* Au4In3Sn3Sb2 (Cm, monoclinic), neutral vacancy on the antimony sublattice (site 2 of 2), pure-element reservoirs, 36-atom supercell: vdW-DF-C09 (remark: doubtful: it includes the strain energy of another functional's geometry) defect formation enthalpy ΔH_f 0.21 eV